First-principles data

[r2SCAN ΔSCF] diamond cubic Si (Fd-3m), Se–S defect pair (Se(Si)–S(Si)), charge 0, atom: Se with 3 Si at 2.41 to 2.42 Å, part of the defect (remark: such values missed their lab check, which had only other elements; one k-point can split like atoms by about 0.3 eV): initial-state contribution to the Se 3d core-level shift relative to substitutional Se on the Si site in charge state 0 = -0.61 eV